formula  system  theory  remark  (001) surface area fraction [%]  (100) surface area fraction [%]
the Wulff shape of tetragonal (P42/nmc) Hf0.5Zr0.5O2  indexed on the primitive cell, with water at a chemical potential of -1.0 eV from a free molecule's energy at 0 K, built from the faces (001), (100), (101), (110), (112)  r2SCAN+rVV10  not checked against measurements  4  7